Computed values

Al2SbTe4 (P4/nnc)
functional: r²SCAN+rVV10
mean Bader basin volume (Al): 8.2 Å³
mean Bader basin volume (Sb): 31.3 Å³
mean Bader basin volume (Te): 44.7 Å³

Ag₂SeO₄ (Fddd)
functional: r2SCAN
mean Bader basin volume (Ag): 19.0 Å³
mean Bader basin volume (Se): 8.3 Å³
mean Bader basin volume (O): 14.2 Å³

yttrium iron platinum germanide (Y₂FePt₄Ge₃) (P4̄m2)
functional: r2SCAN
mean Bader basin volume (Y): 15.4 Å³
mean Bader basin volume (Fe): 12.2 Å³
mean Bader basin volume (Pt): 23.1 Å³
mean Bader basin volume (Ge): 15.3 Å³

silver bismuth fluoride (Ag₇BiF₁₂) (R3̄)
functional: r2SCAN
mean Bader basin volume (Ag): 18.1 Å³
mean Bader basin volume (Bi): 17.3 Å³
mean Bader basin volume (F): 13.7 Å³

CoZn2Si (P63/mmc)
functional: r2SCAN
mean Bader basin volume (Co): 13.3 Å³
mean Bader basin volume (Zn): 12.3 Å³
mean Bader basin volume (Si): 13.9 Å³

V₁₂Ge₃Si (Pmmm)
functional: r2SCAN
mean Bader basin volume (V): 11.5 Å³
mean Bader basin volume (Ge): 18.2 Å³
mean Bader basin volume (Si): 17.5 Å³

Cu₃AsO₄ (I4̄2m)
functional: r2SCAN
mean Bader basin volume (Cu): 13.0 Å³
mean Bader basin volume (As): 8.1 Å³
mean Bader basin volume (O): 12.2 Å³

magnesium rhodium telluride (Mg₂RhTe) (Cmcm)
functional: r2SCAN
mean Bader basin volume (Mg): 7.3 Å³
mean Bader basin volume (Rh): 31.6 Å³
mean Bader basin volume (Te): 39.4 Å³

intermetallic MoMn₂ (Fd3̄m)
functional: r2SCAN
mean Bader basin volume (Mo): 16.8 Å³
mean Bader basin volume (Mn): 12.2 Å³

strontium copper magnesium oxide (SrCuMg₃₀O₃₂) (P4/mmm)
functional: r²SCAN+U
mean Bader basin volume (Sr): 13.2 Å³
mean Bader basin volume (Cu): 8.7 Å³
mean Bader basin volume (Mg): 4.5 Å³
mean Bader basin volume (O): 14.2 Å³

LaSc2NiIr2Sn3 (Amm2)
functional: r2SCAN
mean Bader basin volume (La): 19.5 Å³
mean Bader basin volume (Sc): 11.3 Å³
mean Bader basin volume (Ni): 16.3 Å³
mean Bader basin volume (Ir): 26.8 Å³
mean Bader basin volume (Sn): 22.5 Å³

copper vanadium selenide (Cu₃V₄Se₈) (Cm)
functional: r2SCAN
mean Bader basin volume (Cu): 14.5 Å³
mean Bader basin volume (V): 10.5 Å³
mean Bader basin volume (Se): 26.1 Å³

intermetallic Mn₃Pd₁₂Cu (P4/mmm)
functional: r2SCAN
mean Bader basin volume (Mn): 10.8 Å³
mean Bader basin volume (Pd): 15.9 Å³
mean Bader basin volume (Cu): 11.3 Å³

cobalt platinum telluride (Co₂PtTe₄) (Fd3̄m)
functional: r2SCAN
mean Bader basin volume (Co): 12.3 Å³
mean Bader basin volume (Pt): 26.5 Å³
mean Bader basin volume (Te): 26.0 Å³

CdZrWO6 (P42nm)
functional: r2SCAN
mean Bader basin volume (Cd): 14.0 Å³
mean Bader basin volume (Zr): 10.2 Å³
mean Bader basin volume (W): 8.6 Å³
mean Bader basin volume (O): 13.5 Å³

(C₂H₆OS)(CHBr₃) (Cc)
functional: r²SCAN+rVV10
mean Bader basin volume (C): 10.3 Å³
mean Bader basin volume (H): 6.2 Å³
mean Bader basin volume (O): 17.2 Å³
mean Bader basin volume (S): 17.8 Å³
mean Bader basin volume (Br): 34.8 Å³